| formula | symmetry | method | heat of formation [eV atom⁻¹] | observed |
|---|---|---|---|---|
| CaPrMg4 | P4/nmm | r2SCAN | -0.10 | - |
| Sc6F11 | R-3m, #166 | r2SCAN+rVV10 | -3.23 | - |
| ScHoCF2 | P3m1, #156 | r2SCAN | -2.68 | - |
| r-boron nitride | - | HSE06+D3 | -1.35 | formation enthalpy = -247.6 kJ/mol (r-BN (rhombohedral), 298 K, derived from measured w-BN to r-BN transformation enthalpy, transformation enthalpy calorimetry) |
| YO | Fm-3m | r2SCAN+rVV10 | -3.07 | - |
| PbLa4 | I4/m, #87 | r2SCAN+rVV10 | -0.35 | - |
| BiI2O6Cl | P-3, #147 | vdW-DF3-opt2 | -0.61 | - |
| PuCoGa | C2/m | r2SCAN | -0.35 | - |